Calculated properties

Task: estimate the PBE-D4 result for {Ni(2-aminopyrazine)[Pd(CN)₄]}.
Answer: binding energy Eb of adsorbed SO₂ 65.8 kJ/mol, volumetric mass density 1.61 g/cc, restricting pore diameter 4.0 angstrom and void fraction 48.4 %